{"formula": "Ti(0001) with one top-layer Ti atom replaced by Rh", "xc": "rev-vdW-DF2", "remark": "this method missed its lab check on pure metals; magnetic, but relaxed without spin", "Rh_Ti defect formation energy with chemical potentials from solid Rh and solid Ti [eV]": -1.45, "seg. energy (ref. like site at depth 4.5 Å, negative favors this site) [eV]": -0.36}
{"formula": "cubic Sc2O3", "sg": "Ia-3, cubic", "case": "nitrogen substitutional on oxygen adjacent to a nitrogen substitutional on oxygen, charge +1, C2 symmetry, local vibrational mode: the only one, mainly a stretch of N-N", "xc": "RPBE at r2SCAN's lattice", "remark": "its lab check passed, but had no case like this", "harmonic wavenumber [cm-1]": 1103}
{"formula": "HfZrO4", "sg": "Pc", "case": "vacancy of Hf, net spin 0 μB at charge -2 and 1 μB at charge -3, in a metastable form at charge -3", "xc": "DD-r2SCAN", "remark": "a lower electronic state was found; one charge is never the lowest (negative U); such values missed their lab check", "E_rel (q = -2, from the q = -3 geometry) [eV]": 2.91}
{"formula": "the reaction CH2OH* → HCHO* + H* on Al-terminated NiAl(100)", "xc": "harmonic transition-state theory on rev-vdW-DF2", "remark": "this method missed its lab check on barriers", "lg(k_fwd/s⁻¹) at 200 °C": 9.7, "lg(k_fwd/s⁻¹) at 300 °C": 10.2, "lg(k_fwd/s⁻¹) at 400 °C": 10.6, "log10 kb (s⁻¹ per site, unit coverages) at 300 °C": 1.2}
{"formula": "β-Ga2O3", "case": "chlorine substitutional on oxygen adjacent to a calcium substitutional on gallium, charge +1, spin 1/2, on the O site with 3 Ga at a mean 1.91 Å and the Ga site with 6 O at a mean 2.00 Å, about C1 symmetry, nucleus: Cl with 2 Ga at 2.24 to 2.41 Å and 1 Ca at 2.55 Å, part of the defect, 3.39 Å from the atom with the most spin", "xc": "r2SCAN on HSE06 geometries", "remark": "the isotropic part lacks core polarization; in a test radical the isotropic part was over 25% off the all-electron value", "³⁵Cl isotropic hyperfine coupling constant [MHz]": -0.44, "axial part b of the chlorine-35 hyperfine interaction (where A∥ = a + 2b) [MHz]": 0.26}
{"formula": "interstitial O near the interface of amorphous HfO2 on amorphous InGa3Zn2O8", "case": "1.1 Å into the amorphous InGa3Zn2O8 from interface 1, bonded to 1 Hf + 1 O at charge +2, bonded to 1 Ga + 1 Hf + 1 In at charge -2", "xc": "HISS", "remark": "one site in one model; shallow levels aren't counted; includes a wider rearrangement of the stack", "stable charge state at the VBM of amorphous InGa3Zn2O8 [e]": 2, "thermodynamically stable charge state for EF at the a-InGa3Zn2O8 CBM [e]": -2}
{"formula": "3C-SiC", "sg": "F-43m, cubic", "case": "beryllium substitutional on silicon, net magnetization 2 μB (q = 0), 1 μB (q = -1)", "xc": "HISS", "remark": "the spin is unsure; such values missed their lab check", "E_rel (q = 0, from the q = -1 geometry) [eV]": 0.52, "HR factor, q = 0, starting at the q = -1 geometry": 9.1, "effective phonon frequency ħΩ for charge state 0 in the 0/-1 configuration coordinate diagram [meV]": 52, "E_rel (q = -1, from the q = 0 geometry) [eV]": 0.78, "HR factor, q = -1, starting at the q = 0 geometry": 9.5, "effective phonon frequency ħΩ for charge state -1 in the 0/-1 configuration coordinate diagram [meV]": 79}
{"formula": "AlN", "case": "magnesium substitutional on aluminum adjacent to a lithium substitutional on aluminum, charge 0, spin 3/2, about Cs symmetry, nucleus: N with 2 Al at 1.86 Å, 1 Li at 1.97 Å and 1 Mg at 2.08 Å, with the most spin", "xc": "HSE06 hybrid DFT", "p-orbital spin population in the atom's PAW sphere [electrons]": 0.502}
{"formula": "cubic In2O3", "case": "rhodium substitutional on indium, charge +2, spin 1, on the In site with 6 O at a mean 2.18 Å, about Ci symmetry, nucleus: O with 1 Rh at 1.87 Å and 3 In at 2.28 to 2.45 Å, 1.87 Å from the atom with the most spin, mean of 2 alike", "xc": "r2SCAN on HSE06 geometries", "quadrupolar coupling constant χ of oxygen-17 [MHz]": -2.81, "spin-up minus spin-down electron count in the atom's Voronoi cell [electrons]": 0.300}
{"formula": "amorphous SiO2 with 4.1 OH per nm²", "case": "etch step (*O)2SiF2 + HF(g) + NH3(g) → (*O)SiF3 + *OH + NH3(g) (HF breaking the Si-O back bond, with NH3 as the proton's relay), at a site where one Si atom starts bonded to F at 1.58, F at 1.58, O at 1.59, O at 1.61 Å, 1.45 nm² cell", "xc": "rev-vdW-DF2//r2SCAN+rVV10", "remark": "r2SCAN+rVV10 missed its lab check on barriers; a barrierless path may exist; a higher saddle may lie on the way; one patch of a glass that a learned potential made; one site of one small amorphous model; the reference surface relaxed to a lower form; the saddle covers only a later part of the step; the surface is metastable, as it has a lower form", "reaction barrier with respect to the path's starting point [eV]": 0.78, "energy of the TS referenced to the separated reactants [eV]": -1.04}
{"formula": "antipolar orthorhombic (Pbca) Hf0.5Zr0.5O2 co-doped with 6.25 cat.% Al and 6.25 cat.% Ta", "case": "εxx = εyy = -2% referred to the polar phase's (001) plane, this phase's own lowest-energy orientation, one SQS realization, Hf14Zr14Al2Ta2O64", "xc": "HSE06 on r2SCAN+rVV10 geometries", "remark": "not checked against measurements", "highest occupied level relative to that of the polar Pca2_1 film, aligned at the anions [eV]": -0.08, "CBO with respect to the polar Pca21 film, aligned at the anions [eV]": -0.18}
{"formula": "a-In–Ga–Zn–O with cation ratio In:Ga:Zn = 3:1:1", "case": "Ga atom (bonded to 5 O; 3.75 Å from the defect) at interstitial H (charge -1; as H on metal; nearest metals Zn at 1.6 Å, Ga at 1.8 Å, In at 3.1 Å, In at 3.3 Å and In at 3.3 Å)", "xc": "HSE06 on r2SCAN geometries", "remark": "such values missed their lab check; a learned potential made the glass; usually not the lowest form at this charge", "nuclear quadrupole coupling constant C_Q of ⁷¹Ga [MHz]": -20.8}
{"formula": "cassiterite (SnO2)", "case": "indium substitutional on tin, charge 0, spin 1/2, about Cs symmetry, nucleus: Sn with 6 O at 2.04 to 2.08 Å, 4.89 Å from the atom with the most spin, mean of 2 alike", "xc": "PBEsol on HSE06 geometries", "spin-up minus spin-down electron count in the atom's Voronoi cell [electrons]": -0.001}
{"formula": "HfB2", "sg": "P6/mmm", "case": "interstitial F, most stable site, F next to 3 Hf and 8 B", "xc": "r2SCAN meta-GGA", "smallest ħω of the three localized F modes in a rigid host lattice [meV]": 39, "F LVM energy (middle of 3 modes, fixed host) [meV]": 78, "energy of the highest of the three local vibrational modes of F in a frozen host lattice [meV]": 78}
{"formula": "the reaction HCOOH* → HCO* + OH* on Ru(10-15) precovered with 1.8 PhEt per nm²", "case": "1.69 nm² cell, PhEt: ethylbenzene", "xc": "harmonic transition-state theory on RPBE//rev-vdW-DF2", "remark": "any barrier to entering the layer is left out", "log10 γ (reaction probability per gas-phase collision with the surface, no blocking by the layer, 300 °C)": -6.3}
{"formula": "gas-phase dissociation ZrCl3(OEt) → ZrCl2(OEt) + Cl", "xc": "CCSD(T)//ωB97X-D3(BJ)", "remark": "not checked against measurements", "dissociation energy at 0 K [eV]": 5.00}